Simulation summary

We ran r2SCAN meta-GGA on ordered Zr0.25Ti0.75Fe2 (P-4m2, tetragonal) and found that its crystal density is 6.89 g/cm3, its energy above the convex hull of competing phases is 3 meV atom⁻¹, its atomisation energy per atom is 4.97 eV per atom and its DOS at EF is 0.67 per eV per atom.

We ran r2SCAN meta-GGA on LaPt2AlGe (P4/nmm) and found that its crystal density is 10.73 g/cm3, its energy above the convex hull of competing phases is 47 meV atom⁻¹, its atomisation energy per atom is 5.67 eV per atom and its DOS at EF is 0.63 per eV per atom.

We ran r2SCAN+rVV10 on Ag1 P1 Rb2 S4 (Fddd, orthorhombic) and found that its crystal density is 3.23 g/cm3 and its atomisation energy per atom is 3.46 eV per atom.

When Au2 Cr1 (Pnma, orthorhombic) is calculated with r2SCAN meta-GGA, the crystal density is 14.72 g/cm3, the energy above the convex hull of competing phases is 6 meV atom⁻¹, the atomisation energy per atom is 3.54 eV per atom and the DOS at EF is 0.35 per eV per atom.